- H₃O⁺-assisted cleavage of the Si–N bond of Si(NHSiH₃)(NH₂)₂-NHSiH₃ (a Si3N4 model cluster) by H₃PO₄ in water, 3 further explicit waters, etchant at 1 mol/L, its parts already together, associative path: ωB97M-V/C-PCM//B3LYP-D4 (remark: this method missed its lab check; the change with temperature is unreliable; probably overstates the barrier, as another protonated group would leave first; ωB97M-V's Si-N barriers are far below those from measured etch rates) log10 of the Eyring rate per bond in s⁻¹ (80 °C, 1 mol/L of preassociated etchant) 5.6, log10 of the Eyring rate per bond in s⁻¹ (160 °C, 1 mol/L of preassociated etchant) 6.7
- boron phosphide stacked AbA Ac on MoSSe whose S, Mo and Se planes run from the bottom up, sites lettered from the bottom, anions in capitals, strained to a common lattice: rev-vdW-DF2 (remark: not checked against measurements; sensitive to the choice of valence shells) energy relative to AbA Ba stacking 28.36 meV per unit cell, interlayer spacing between the facing atomic planes 3.763 Å